Simulation summary

At the r2SCAN meta-GGA level, Al$_{28}$Si$_6$P$_{21}$ [P$\bar{4}$m2] shows a rigidity modulus of 48 GPa and a Young's modulus of 122 GPa.
According to r2SCAN meta-GGA, calcium aluminum carbide (CaAl$_2$C$_2$) [P6$_3$/mmc] has a calculated band gap of 1.0 eV.